DFT results

Within PET-MAD-S 1.6 (machine-learned potential), AlGaPSb [Pmc21] is found to have a compression modulus of 63 GPa.